DFT results

crystal	space group	functional	area fraction of {001} facets in the Wulff shape [%]
SrMg2In2	I4/mmm	r²SCAN+rVV10	1.4
Y5Rh2Bi	I4/mcm, tetragonal	r²SCAN+rVV10	21.4